Ce3YRh4P4 [C2] was studied in PET-OMat-S (machine-learned potential), where its mixing enthalpy with respect to I41md YRhP and I41md CeRhP equals 2.243 meV atom⁻¹.